Computed values

formula	symmetry	theory	E_form [eV per atom]
TeSe3O	P1	PBEsol	-0.2
In3PAs2	Cmc21	PBEsol	-0.2